Calculated properties

r2SCAN+rVV10 predicts that the band of the bend of OH bonded to Si (mixed with the Si-O stretch of OH bonded to Si; motion of the slab's own bonds; the lower in wavenumber of 2 such; 2 modes per cell) at the reacting site after the step O-SiMe3* + MoO2Cl2 → O-MoO2Cl* + SiMe3Cl (earlier: SiMe3(NMe2) binds at O-H and loses NMe2 as HNMe2) on alpha-cristobalite SiO2 (101) surface carrying 4.9 × 10¹⁴ single silanols/cm² (supercell cross-section 1.6 nm²) (remark: the product may have lower forms; less sure, as it couples to atoms that were held) has a share of the named motion in the band of 60 %.